DFT results

A vacancy on the O sublattice of ZnInGaO₄ (indium gallium zinc oxide) (R3m) (ordered model, O site coordinated by 1 Ga and 3 In, charge state +2) was studied in DFT-r2SCAN (remark: a lower structure may have been missed; this charge state may not be the stable one), where its distance from the vacancy to the nearest Ga atom equals 2.33 Å, its distance of the 3 nearest-neighbour In atoms from the vacant lattice site equals 2.40 Å and its distance of the 3 nearest-neighbour O atoms from the vacant lattice site equals 2.51 Å.